First-principles data

According to DFT-PBEsol, In3GaAsSb3 (Cm) (+1.5% uniaxial strain along [100]) has an energy relative to the unstrained cell of 1.616 meV/atom and a uniaxial stress, positive in tension of 1.122 GPa.
At the MACE-MPA-0 (machine-learned potential) level, rhombohedral InGa2AlO6 (R3) (biaxially strained by +0.75% in the (0001) plane) shows an energy relative to the unstrained cell of 1.513 meV/atom and a mean in-plane stress, positive in tension of 3.039 GPa.
At the DFT (LDA) level, MgTiO3 (I4/mcm) (remark: doubtful) shows a hole mass (harmonic mean over directions) of 0.591 m_e.
At the DFT-PBEsol level, cubic perovskite CsCdCl3 (biaxially strained by +3% in the (001) plane, cell otherwise fixed) (remark: without LO-TO splitting) shows a top optical phonon of 225 cm⁻¹.
According to DFT-PBE, rock-salt ZrN (Fm-3m) (remark: doubtful) has a density of states at the Fermi level of 0.346 states/eV per atom and a mean Fermi velocity of 9.983 10⁵ m/s.
According to SevenNet-l3i5 (machine-learned potential), tetragonal In2Al5Sb7 (I-4m2) has an energy of formation of -0.2 eV per atom.
At the MACE-MPA-0 (machine-learned potential) level, rhombohedral ScInO3 (R3c) shows an elastic constant C44 of 70.88 GPa.
At the DFT-PBEsol level, monoclinic FeTaO2Se2 (P2/m) shows a computed band gap of 0.0 eV.